Calculated properties

PET-OMat-S (machine-learned potential) run on Ba2Pd3P3 (No. 71) finished: softest optical mode frequency at q = 0 (negative if unstable) = -37.43 cm⁻¹
DFT (PBEsol) run on In3GaP3Sb (Cm) finished: softest optical mode frequency at q = 0 (negative if unstable) = 34.71 cm⁻¹
SG4 run on Zn3Hg3Se5Te (No. 156) finished: softest optical mode frequency at q = 0 (negative if unstable) = 16.27 cm⁻¹
PET-OMAD-S (machine-learned potential) run on TaTcIrIn (No. 131) finished: softest optical mode frequency at q = 0 (negative if unstable) = 91.31 cm⁻¹
SevenNet-l3i5+D3(BJ) (machine-learned potential) run on HfP2O6F2 (No. 164) finished: softest optical mode frequency at q = 0 (negative if unstable) = 45.50 cm⁻¹
DFT (PBEsol) run on InAlB2As4 (No. 121) finished: softest optical mode frequency at q = 0 (negative if unstable) = 84.87 cm⁻¹
DFT (PBEsol) run on SrCa3Ag4 (P3m1) finished: softest optical mode frequency at q = 0 (negative if unstable) = 27.72 cm⁻¹
MACE-MPA-0 (machine-learned potential) run on VIrCoGe (No. 99) finished: softest optical mode frequency at q = 0 (negative if unstable) = 93.29 cm⁻¹
DFT (PBEsol) run on FeCo2Al (No. 123) finished: softest optical mode frequency at q = 0 (negative if unstable) = 161.8 cm⁻¹
SevenNet-0 (machine-learned potential) run on TaMoCo3Al3 (No. 25) finished: softest optical mode frequency at q = 0 (negative if unstable) = -28.33 cm⁻¹
DFT (PBEsol) run on CdZr3O (Cmcm) finished: softest optical mode frequency at q = 0 (negative if unstable) = 82.97 cm⁻¹
GFN1-xTB (tight binding) run on Ga7P4As3 (No. 160) finished: softest optical mode frequency at q = 0 (negative if unstable) = 33.85 cm⁻¹
DFT (PBEsol) run on TaRhCu2Ni2 (Imm2) finished: softest optical mode frequency at q = 0 (negative if unstable) = 96.31 cm⁻¹
MACE-MPA-0 (machine-learned potential) run on Sr4Bi2S (No. 139) finished: softest optical mode frequency at q = 0 (negative if unstable) = 28.81 cm⁻¹
DFT (PBEsol) run on K2Na2PoSe (No. 129) finished: softest optical mode frequency at q = 0 (negative if unstable) = 22.38 cm⁻¹
GFN1-xTB (tight binding) run on CuAg7 (No. 225) finished: softest optical mode frequency at q = 0 (negative if unstable) = 51.69 cm⁻¹
PET-OMAD-S (machine-learned potential) run on Ba2SrS3 (No. 164) finished: softest optical mode frequency at q = 0 (negative if unstable) = 65.17 cm⁻¹
SevenNet-l3i5 (machine-learned potential) run on Ta5WMo6 (No. 71) finished: softest optical mode frequency at q = 0 (negative if unstable) = 92.42 cm⁻¹
DFT (r2SCAN) run on hcp Pd (No. 194) finished: softest optical mode frequency at q = 0 (negative if unstable) = 62.54 cm⁻¹
MACE-MPA-0 (machine-learned potential) run on LiNbS3 (No. 148) finished: softest optical mode frequency at q = 0 (negative if unstable) = 63.19 cm⁻¹
hybrid DFT (HSE06) run on AuRh7 (No. 225) finished: softest optical mode frequency at q = 0 (negative if unstable) = 103.1 cm⁻¹
PET-OMat-S (machine-learned potential) run on Ba2CoSeO6 (Fm-3m) finished: softest optical mode frequency at q = 0 (negative if unstable) = 127.5 cm⁻¹
DFT (PBEsol) run on BaCuGa2 (Cmcm) finished: softest optical mode frequency at q = 0 (negative if unstable) = 55.15 cm⁻¹
PET-OMat-S (machine-learned potential) run on Co2Pt5Ir3Si5 (No. 160) finished: softest optical mode frequency at q = 0 (negative if unstable) = 15.21 cm⁻¹